First-principles data

| Compound | Space group | System | Method | Remark | Result |
|---|---|---|---|---|---|
| PdZn | Pmmn | - | DFT-r2SCAN | - | vt (polycrystal) 1.765 km/s; elastic-constant Debye temperature TD 244.9 K |
| WMn4Al | F-43m | - | DFT-r2SCAN | - | electronic density of states near the Fermi level (within about 0.2 eV) 0.696 states/eV per atom; spin polarization near the Fermi level 60.88 % |
| BaZrV2O8 | P-3m1 | - | AM05 | - | conduction-band effective mass 1.05 m0 |
| Be8HfTi3 | Fmmm | on the lattice of Be8HfZr3 | DFT-r2SCAN | - | average nearest-neighbor distance ⟨dNN⟩ 2.352 Å; mean distance d_avg of the 12 nearest atoms from the Ti site 2.717 Å |
| Ga7P6Sb | R3m | - | PET-OMat-S (machine-learned potential) | - | ΔHf -0.34 eV/atom |
| AlSeCl | Pmmn | at 0.5 GPa | r²SCAN+D3(BJ) | - | cell volume per atom 21.0 Å³/atom |
| W3Si5C8 | P3m1 | - | HSEsol | - | theoretical band gap 0.00 eV |
| Mn6C2O | P4_2/mnm | - | DFT-PBEsol | - | magnetic moment 1.34 Bohr magnetons per atom |
| C2H10N2S5 | P21212 | - | DFT (LDA) | - | theoretical band gap 1.00 eV |
| Mg3Al2O6 | R3m | - | r²SCAN+rVV10 | - | hole effective mass (harmonic mean over directions) 2.953 m0 |
| NbCu4 | R-3m | - | DFT-r2SCAN | - | density ρ 8.832 g cm⁻³; average nearest-neighbor distance ⟨dNN⟩ 2.545 Å; lattice constant a 2.656 Å; lattice parameter c 32.05 Å; mean distance d_avg of the 12 nearest atoms from the Cu site 2.622 Å |
| Ga2SSeTe | Pm | - | PET-OMat-S+D3(BJ) (machine-learned potential) | - | Hill-averaged shear modulus GH 10.13 GPa; isotropic Young's modulus in the Voigt–Reuss–Hill (VRH) scheme 27.41 GPa; Voigt-Reuss-Hill Poisson ratio ν_VRH 0.353; polycrystalline longitudinal sound velocity 2.941 km/s; vt (polycrystal) 1.402 km/s; elastic-constant Debye temperature TD 161.9 K |
| ZrGeO4 (zirconium germanate) | R-3m | - | optB86b-vdW | - | theoretical lowest direct bandgap 2.085 eV |
| CaAg2Al | P6_3/mmc | - | PET-OMAD-S (machine-learned potential) | - | elastic modulus C44 27.94 GPa; Voigt-Reuss-Hill Poisson ratio ν_VRH 0.299; polycrystalline longitudinal sound velocity 4.024 km/s; vt (polycrystal) 2.154 km/s; elastic-constant Debye temperature TD 261.2 K |
| Pb3SiO | Pm-3m | - | DFT (LDA) | - | ΔHf -0.12 eV/atom |
| HfPt2S6 | C2/m | - | DFT-PBEsol | doubtful: it includes the strain energy of another functional's geometry | ΔHf -0.76 eV/atom |